At the r2SCAN+rVV10 level, HCl/m-HfO2(-111) at a coverage of 10.7 HCl per nm², starting from the clean surface (1.31 nm² cell) (remark: a rebuilt layer, which a real surface needn't reach) shows an E_VBM − E_vac for the upper half of the slab of -8.27 eV and a CBM of the slab's upper half vs. vacuum of -4.52 eV.
According to HSE06//r2SCAN+rVV10, F-exchanged β-Si3N4(0001) (initially 6.0 NH2 and 6.0 NH per nm², 4.0 NH2 per nm² replaced by F) (1.50 nm² cell) has an E_VBM − E_vac for the upper half of the slab of -6.16 eV and a CBM of the slab's upper half vs. vacuum of -0.69 eV.
At the HSE06//r2SCAN+rVV10 level, AlN(10-10), with one F on each top Al and one H on each top N, after adsorbing 8.6 HF per nm² (0.93 nm² cell) (remark: a rebuilt layer, which a real surface needn't reach) shows an E_VBM − E_vac for the upper half of the slab of -8.08 eV and a CBM of the slab's upper half vs. vacuum of -2.02 eV.